First-principles data

CsKRb2Ag4Te4 (I4mm) | PBEsol | C33 28.44 GPa | C44 7.22 GPa | ν_H 0.290 | polycrystalline P-wave velocity 2.523 km/s | transverse wave speed c_T in a polycrystalline solid 1.371 km/s | Θ_D (elastic) 144.1 K
KF3 (R-3m) | PBEsol | C33 81.02 GPa | C44 8.40 GPa | ν_H 0.306 | polycrystalline P-wave velocity 3.912 km/s | transverse wave speed c_T in a polycrystalline solid 2.069 km/s | Θ_D (elastic) 281.3 K
Nb2TiAlC2 (P63mc) | PBEsol | C33 319.8 GPa | C44 151.2 GPa | ν_H 0.202 | polycrystalline P-wave velocity 7.947 km/s | transverse wave speed c_T in a polycrystalline solid 4.856 km/s | Θ_D (elastic) 678.4 K
Ti3ReCo2 (P4/mmm) | PBEsol | C33 356.4 GPa | C44 60.02 GPa | ν_H 0.335 | polycrystalline P-wave velocity 5.791 km/s | transverse wave speed c_T in a polycrystalline solid 2.884 km/s | Θ_D (elastic) 405.6 K
MnMoAl (P4/nmm) | HSE12 | C33 275.1 GPa | C44 82.03 GPa | ν_H 0.270 | polycrystalline P-wave velocity 6.552 km/s | transverse wave speed c_T in a polycrystalline solid 3.678 km/s | Θ_D (elastic) 513.3 K
TaNbCu3Al3 (P4mm) | PBEsol | C33 204.3 GPa | C44 76.69 GPa | ν_H 0.298 | polycrystalline P-wave velocity 5.524 km/s | transverse wave speed c_T in a polycrystalline solid 2.962 km/s | Θ_D (elastic) 403.8 K
Ba3SiS4O (R3m) | PBEsol | C33 49.78 GPa | C44 14.48 GPa | ν_H 0.343 | polycrystalline P-wave velocity 4.043 km/s | transverse wave speed c_T in a polycrystalline solid 1.977 km/s | Θ_D (elastic) 220.3 K
ordered ScSe0.5S0.5 (P63/mmc) | PBEsol | C33 177.7 GPa | C44 89.06 GPa | ν_H 0.256 | polycrystalline P-wave velocity 6.289 km/s | transverse wave speed c_T in a polycrystalline solid 3.601 km/s | Θ_D (elastic) 452.4 K
TlPF6 (R-3) | PBEsol | C33 38.77 GPa | C44 4.29 GPa | polycrystalline P-wave velocity 2.124 km/s | transverse wave speed c_T in a polycrystalline solid 1.103 km/s | Θ_D (elastic) 149.3 K
InAl2PAs2 (I-4m2) | LDA | C33 105.2 GPa | C44 48.68 GPa | ν_H 0.285 | estimated Vickers hardness (empirical correlation) 5.676 GPa | polycrystalline P-wave velocity 5.459 km/s | transverse wave speed c_T in a polycrystalline solid 2.991 km/s
LaZnPb (P63mc) | PBEsol | C33 52.79 GPa | C44 48.46 GPa | ν_H 0.297 | polycrystalline P-wave velocity 3.228 km/s | transverse wave speed c_T in a polycrystalline solid 1.736 km/s | Θ_D (elastic) 195.6 K
SrZn2P2 (P-3m1) | PBEsol | C33 131.4 GPa | C44 34.43 GPa | ν_H 0.241 | polycrystalline P-wave velocity 5.281 km/s | transverse wave speed c_T in a polycrystalline solid 3.085 km/s | Θ_D (elastic) 375.6 K
CsRbHCl (R3m) | LC-ωPBE | C33 19.35 GPa | C44 9.04 GPa | ν_H 0.259 | polycrystalline P-wave velocity 2.595 km/s | transverse wave speed c_T in a polycrystalline solid 1.481 km/s | Θ_D (elastic) 149.6 K
Rb2LiIrBr6 (P-3m1) | PBEsol | C33 21.24 GPa | C44 1.55 GPa | ν_H 0.322 | polycrystalline P-wave velocity 1.931 km/s | transverse wave speed c_T in a polycrystalline solid 0.989 km/s | Θ_D (elastic) 106.7 K
LaIr5Al2 (I4/mmm) | SG4 | C33 341.2 GPa | C44 123.7 GPa | ν_H 0.278 | polycrystalline P-wave velocity 4.898 km/s | transverse wave speed c_T in a polycrystalline solid 2.715 km/s | Θ_D (elastic) 362.7 K
LiAsN2 (I-42d) | HSE06 | C33 165.6 GPa | C44 124.4 GPa | ν_H 0.235 | polycrystalline P-wave velocity 7.134 km/s | transverse wave speed c_T in a polycrystalline solid 4.198 km/s | Θ_D (elastic) 627.0 K
Sr2RuGaN (P4/mmm) | PBEsol | C33 325.2 GPa | C44 38.43 GPa | intraband plasma frequency ω_p (isotropic average) 4.362 eV | ω_p (basal plane) 4.306 eV | Drude ħω_p (c-axis component) 4.474 eV | ρ × λ (directional average) 16.81 10⁻¹⁶ Ω m²
LiCuInAlTe4 (I-4) | PBEsol | C33 56.65 GPa | C44 19.49 GPa | max. Γ phonon freq. (computed cell) 369.3 cm⁻¹ | energy of mixing ΔE_mix (reference states: Cu2InAlTe4 and Li2InAlTe4, both in space group I-4) 9.177 meV per atom | ν_H 0.320 | polycrystalline P-wave velocity 3.449 km/s
ordered CuGa0.5Al0.5O2 (P-6m2) | PBEsol | C33 538.7 GPa | C44 34.90 GPa | ν_H 0.320 | polycrystalline P-wave velocity 6.860 km/s | transverse wave speed c_T in a polycrystalline solid 3.532 km/s | Θ_D (elastic) 539.5 K
Pb4CdSnS6 (P-3m1) | PBEsol | C33 90.74 GPa | C44 39.17 GPa | ν_H 0.307 | polycrystalline P-wave velocity 3.768 km/s | transverse wave speed c_T in a polycrystalline solid 1.989 km/s | Θ_D (elastic) 228.7 K
Ti4HfRu (P4/mmm) | HSE06 | C33 185.1 GPa | C44 83.05 GPa | ν_H 0.269 | polycrystalline P-wave velocity 5.609 km/s | transverse wave speed c_T in a polycrystalline solid 3.151 km/s | Θ_D (elastic) 405.1 K
Rb2K2OBr2 (I4/mmm) | BLYP+D3 | C33 33.27 GPa | C44 6.24 GPa | ν_H 0.272 | polycrystalline P-wave velocity 3.325 km/s | transverse wave speed c_T in a polycrystalline solid 1.862 km/s | Θ_D (elastic) 186.8 K
V2Cu2C (R-3m) | PBEsol | C33 248.9 GPa | C44 66.33 GPa | intraband plasma frequency ω_p (isotropic average) 3.554 eV | ω_p (basal plane) 3.568 eV | Drude ħω_p (c-axis component) 3.526 eV | ρ × λ (directional average) 10.48 10⁻¹⁶ Ω m²
Sr2Al3Ge (R-3m) | PBEsol | C33 91.58 GPa | C44 42.40 GPa | intraband plasma frequency ω_p (isotropic average) 4.368 eV | ω_p (basal plane) 4.453 eV | Drude ħω_p (c-axis component) 4.194 eV | ρ × λ (directional average) 16.67 10⁻¹⁶ Ω m²
HfTi2In3 (P-3m1) | PBEsol | C33 187.7 GPa | C44 26.02 GPa | ν_H 0.356 | polycrystalline P-wave velocity 4.008 km/s | transverse wave speed c_T in a polycrystalline solid 1.896 km/s | Θ_D (elastic) 235.4 K
Lu4C2SbAs (P-6m2) | PBEsol | C33 203.0 GPa | C44 68.80 GPa | ν_H 0.255 | polycrystalline P-wave velocity 4.205 km/s | transverse wave speed c_T in a polycrystalline solid 2.411 km/s | Θ_D (elastic) 300.1 K
Ta3Te4 (P63/m) | PBEsol | C33 151.2 GPa | C44 65.10 GPa | ν_H 0.232 | polycrystalline P-wave velocity 3.691 km/s | transverse wave speed c_T in a polycrystalline solid 2.182 km/s | Θ_D (elastic) 245.8 K
MgRu2Al3 (P4/mmm) | HSE06 | C33 134.5 GPa | C44 113.6 GPa | ν_H 0.197 | polycrystalline P-wave velocity 6.629 km/s | transverse wave speed c_T in a polycrystalline solid 4.073 km/s | Θ_D (elastic) 546.7 K
ordered GaP0.25As0.75 (P-4m2) | PBEsol | C33 115.2 GPa | C44 57.58 GPa | ν_H 0.243 | estimated Vickers hardness (empirical correlation) 6.877 GPa | polycrystalline P-wave velocity 5.154 km/s | transverse wave speed c_T in a polycrystalline solid 3.005 km/s
Pb3Si5 (I-42m) | PBEsol | C33 86.74 GPa | C44 42.03 GPa | ν_H 0.253 | polycrystalline P-wave velocity 4.109 km/s | transverse wave speed c_T in a polycrystalline solid 2.363 km/s | Θ_D (elastic) 261.5 K
Sr2NF (R-3m) | PBEsol | C33 88.72 GPa | C44 29.41 GPa | ν_H 0.250 | polycrystalline P-wave velocity 4.818 km/s | transverse wave speed c_T in a polycrystalline solid 2.782 km/s | Θ_D (elastic) 348.0 K
Pt2AgCu3 (P4/mmm) | PBEsol | C33 205.3 GPa | C44 100.5 GPa | intraband plasma frequency ω_p (isotropic average) 6.649 eV | ω_p (basal plane) 6.821 eV | Drude ħω_p (c-axis component) 6.290 eV | ρ × λ (directional average) 8.585 10⁻¹⁶ Ω m²